Computed values

According to transition-state theory on rev-vdW-DF2//r2SCAN+rVV10, the reaction O-Y(C5H5)2* + H2O → O-Y(C5H5)(OH)* + CpH (co-reactant's ligand exchange; following O-H* + YCp3 → O-Y(C5H5)2* + CpH; the grafted Y is bonded to one O and one OH of the surface) on hydroxylated α-cristobalite SiO2(101) (single silanols, 4.9 OH/nm²) (cell area 1.63 nm²) (remark: r2SCAN+rVV10 missed its lab check on barriers; the products lie above the transition state) has a decadic logarithm of the unimolecular rate constant (s⁻¹) for reaction of the adsorbed complex at 400 °C of 6.1.